[r²SCAN] cesium potassium silicide CsKSi₂ (space group C2/c): mass density = 2.57 g cm⁻³, energy above the convex hull of competing phases = 18 meV/atom, cohesion energy = 2.85 eV/atom
[r²SCAN] lithium cadmium arsenide LiCd₄As₃ (space group Cm): atomic volume = 24.0 Å³/atom
[PBEsol+DMFT at 600 K with a fixed double counting] intermetallic Lu₂Co₁₇ (space group R3̄m), double counting: fixed, kelvin: 600: DMFT magnetic-ion character of the band-edge states (lesser of the two edge values, 0 if there is no gap or a broad band defines it) = 0.0 %
[r²SCAN] rubidium indium hydride RbInH₂ (space group Cmcm), gap: HSE06, wavelength: 589, thickness: 500: calculated Kane energy parameter of the lowest vertical band-to-band transition = 8.00 eV